Simulation summary

According to r²SCAN+rVV10, ordered Cr2Se0.5S2.5 in C2 has a net moment of 1.20 μB/atom.